an N vacancy with added O near the interface of SiO2 on Si3N4, 1.8 Å into the amorphous Si3N4 from interface 1
functional: r2SCAN meta-GGA
remark: one site in one model; the defect moves or rebonds away from this site; not checked against measurements
E_bind of O (isolated-atom reference, positive = stable against loss of the atom), same charge +1 with and without the atom: 7.98 eV
E_bind of O (isolated-atom reference, positive = stable against loss of the atom), same charge 0 with and without the atom: 7.92 eV
Eb(O) at EF = EV of a-Si₃N₄ (vs. free O atom, Eb > 0 means bound): 7.98 eV

wurtzite GaN in P63mc, Fe on Ga's site next to P on N's site, charge -1, Cs symmetry, local vibrational mode: the 2nd highest of 3, in a phonon gap
functional: r2SCAN meta-GGA
remark: its lab check passed, but had no case like this
harm. freq.: 467 cm⁻¹

β-Si3N4(0001) with 6.0 NH2 and 6.0 NH per nm², band of the Si-N stretch of NH2 bonded to Si (mixed with the motion of the slab's own bonds; 7 modes per cell) at the reacting site before the step N-H* + HfI4 → N-HfI3* + HI, 1.5 nm² cell
functional: DFT (PBEsol)
remark: such values missed their lab check in r2SCAN+rVV10
intensity-weighted band centre (harmonic): 822 cm⁻¹

bare θ-TaN(0001), ending in Ta, Ru atom (bonded to 3 Ta of the surface) of reacted RuO4 (split into Ru (on Ta) and 4 × O (on Ta)), adsorbate coverage of 1.12 per nm²
functional: RPBE ΔSCF on r²SCAN+rVV10 geometries
remark: not checked against measurements; the surface is metastable, as it has a lower form; other products may be lower; less sure for a transition metal in a compound
Ru 3d5/2 BE shift from Ru with 4 bonded O neighbors in RuO₄ vapor (WF of the adsorbate-free surface added): -10.83 eV

amorphous In-Zn oxide (In:Zn = 1:1), Zn atom (neighbours O at 1.92, 1.93, 2.03 and 2.06 Å; nearest metal In at 3.12 Å), defect-free, quenched sample 7
functional: LAK ΔSCF on r²SCAN geometries
remark: not checked against measurements; a learned potential made the glass
Zn 2p core-level shift (CLS) from the mean Zn binding energy in the pristine film: -0.06 eV

cubic MgZn₇Se₈ in F4̄3m, Pt dopant on a Zn site, ordered-alloy cell, site 4b, Se coordination number 4, mean interatomic distance to these Se atoms 2.47 Å
functional: r2SCAN meta-GGA
minimum Pt–Se interatomic distance in charge state 0: 2.52 Å
Pt off-site displacement, q = 0: 0.17 Å
minimum Pt–Se interatomic distance in charge state -1: 2.50 Å
Pt off-site displacement, q = -1: 0.14 Å
minimum Pt–Se interatomic distance in charge state -2: 2.49 Å
Pt off-site displacement, q = -2: 0.74 Å

bimolecular gas-phase abstraction step CH₃ + IrCl(CO)₃ → CH₃Cl + Ir(CO)₃
functional: r²SCAN-D4//ωB97X-D3(BJ)
remark: the same calculation in ωB97M-V missed its lab check on activation energies; strong spin-orbit coupling is left out
Δ‡H at 298 K (doublet PES, referenced to separated reactants): 55.2 kJ/mol

cubic diamond (carbon), pair made of substitutional Mg and substitutional Sn, lowest-energy configuration for each charge state
functional: DD-r²SCAN
lowest principal value of the defect elastic dipole, q = -1, Fermi energy at the valence-band maximum (expansion positive): 29.0 eV
middle of the three eigenvalues of the elastic dipole P, charge state q = -1, Fermi level pinned at the VBM, P > 0 for expansion: 73.9 eV
highest principal component of the elastic dipole tensor, P_max (charge state -1, Fermi level at the valence band maximum, positive for expansion of the host): 108.7 eV